According to HSE06 on r2SCAN+rVV10 geometries, tetragonal P42/nmc HfO$_2$ co-doped with Y on 12.5% of cation sites and F on 6.25% of anion sites (stress-free, one quasi-random Hf28Y4O60F4 cell) (remark: not checked against measurements; the tetragonal cell is distorted, and is tetragonal only on average) has an energy of the highest filled state with respect to the polar Pca2_1 phase's, with the anions as the alignment reference of -0.06 eV and a conduction band edge relative to that of the polar Pca21 phase, with levels aligned at the anions of 0.06 eV.

At the DFT (PBEsol) level, a freestanding 1.06-nm-diameter nanowire oriented along the [111] direction of cobalt aluminide [Pm$\bar{3}$m, #221] (38 atoms per repeat, as Al19Co19) shows a largest atomic moment, m$_{max}$ of 0.65 μ_B, a minimum atomic magnetic moment m$_{min}$ (negative when opposite to the largest moment) of -0.02 μ_B and a sum of local magnetic moments per 38-atom cell of 7.71 μ_B.

According to DFT (PBEsol), ZrO$_2$ (polar orthorhombic, Pca2_1) co-doped with La on 6.25% and Al on 6.25% of cation sites, with charge-compensating vacancies on 3.12% of the O sublattice (stress-free, one quasi-random Zr28La2Al2O62 cell) (remark: not checked against measurements; the polar phase is strongly distorted) has an a of 5.259 angstrom, a cell parameter b of 5.085 angstrom and a lattice parameter c of 5.113 angstrom.

According to DD-RSH-CAM, the P interstitial in t-zirconia (remark: this charge state isn't settled) has a P–O nearest-neighbour bond length for charge +5 of 1.53 angstrom, a P–O nearest-neighbour bond length for charge +3 of 1.55 angstrom, a P–O nearest-neighbour bond length for charge -1 of 1.71 angstrom and a P–Zr nearest-neighbour bond length for charge -3 of 2.45 angstrom.

According to ωB97M-V//r2SCAN+rVV10, the etch step (*Ge)(*GeH)(*Si)SiF + HF(g) + H2O(g) → (*Ge)(*Si)SiF2 + *GeH2 + H2O(g) (HF breaking the Si-Ge dimer bond, with H2O as the proton's relay) on Si$_{0.5}$Ge$_{0.5}$(100)-(2×1), with one H on each dimer atom (at a site where one Si atom starts bonded to F at 1.61, Si at 2.36, Ge at 2.39, Ge at 2.45 Å, 1.22 nm² cell) (remark: r2SCAN+rVV10 missed its lab check on barriers; a higher saddle may lie on the way; a lower path may exist; one random arrangement of the alloy; the saddle covers only a later part of the step; the saddle covers only part of the step) has an E$_a$,rev (from the adsorbed products) of 1.88 eV.

According to r2SCAN+rVV10, NbCl$_5$(ads) on clean Co(0001) (coverage 1.19 per nm², intact) (remark: this method missed its lab check) has an electronic adsorption energy ΔE$_{ads}$, exothermic negative of -3.65 eV.

At the transition-state theory on rev-vdW-DF2//r2SCAN+rVV10 level, the reaction GeH4(g) → GeH3* + H* (dissociative adsorption) at two neighbouring top atoms (bare Si and bare Si) on Si(111) surface with all other surface sites capped by H (1.15 nm² cell) (remark: r2SCAN+rVV10 missed its lab check on barriers) shows a log10 of the rate constant in s⁻¹ from the adsorbed state at 1000 °C of 11.1.

According to HSE06 hybrid DFT, a Si dangling bond (backed by two N and one O) near the interface of Si4O5N2 on Si(001) (1.9 Å into the amorphous Si4O5N2 from interface 1, total charge 0, reaction: Si-H + HCl → Si-Cl + H2) (remark: one path at one site in one model; not checked against measurements) has a forward reaction barrier of 1.89 eV, a reverse reaction barrier of 2.14 eV and a reaction energy ΔE$_r$ (E$_{FS}$ − E$_{IS}$) of -0.25 eV.

At the HSE06 ΔSCF on r2SCAN+rVV10 geometries level, a surface O atom (bonded to H and 3 Al; donating an H bond to O; 2.9 Å below the surface's top heavy atom) of amorphous Al$_2$O$_3$ with a surface OH density of 7.2 nm⁻² (remark: one small patch, and a learned potential made the glass; the surface is metastable, as it has a lower form) shows an O 1s XPS binding energy on the vacuum scale with single-line experimental calibration of 537.32 eV and a ΔE$_B$(O 1s) relative to the substrate line of 1.33 eV.

According to binary-encounter-Bethe (BEB) theory on Hartree-Fock orbitals with an ωB97M-V threshold, gaseous PHF2 (name: difluorophosphine) (remark: not checked against measurements) has a total electron-impact ionization cross section at 12 eV of 0.122 Å², a total electron-impact ionization cross section at 15 eV of 0.460 Å², a total electron-impact ionization cross section at 20 eV of 1.07 Å², a total electron-impact ionization cross section at 30 eV of 2.62 Å², a total electron-impact ionization cross section at 50 eV of 4.20 Å² and a total electron-impact ionization cross section at 70 eV of 4.79 Å².

According to r2SCAN+rVV10, Hf$_{0.5}$Zr$_{0.5}$O$_2$ in the tetragonal P42/nmc phase with 6.25% germanium substitution on the cation sublattice (clamped to the polar phase's (111) plane at +3% biaxial strain, in its own lowest orientation, one quasi-random Hf15Zr15Ge2O64 cell) (remark: this method missed its lab check; the tetragonal cell is distorted, and is tetragonal only on average) has a direction-averaged clamped-strain static permittivity of 31.7, a static κ normal to the film at fixed strain, fourfold axis about 55° off the film normal of 25.0, a smallest eigenvalue of the static ε$_r$ tensor at zero strain change of 19.9, a middle principal static relative permittivity at fixed strain of 28.1 and a highest principal component of the static clamped-strain permittivity of 47.3.

According to dielectric-dependent range-separated hybrid r2SCAN, an in-plane V_S–V_S divacancy in free-standing monolayer 1T-SnS$_2$ (remark: such values missed their lab check) has a (+2/+1) thermodynamic transition level above the valence band edge of 1.75 eV, a (+2/+1) thermodynamic transition level below the conduction band edge of 1.83 eV, a (+2/+1) transition level referenced to vacuum of -6.27 eV, a (-1/-2) thermodynamic transition level above the valence band edge of 3.42 eV, a (-1/-2) thermodynamic transition level below the conduction band edge of 0.17 eV and a (-1/-2) transition level referenced to vacuum of -4.61 eV.